crystal  space group  case  theory  theoretical E_gap [eV]
Ru-Cu-Al compound Ru2CuAl3  P4/mmm  -  SCAN  0.00
hafnium scandium phosphide Hf3ScP2  P-4m2  cell parameters taken from Hf3ScAs2  r2SCAN  0.00
CGeSi2  Pmc2_1  -  PBEsol  0.00
yttrium niobium oxide Y3NbO7  Cmcm  -  HSE06  4.36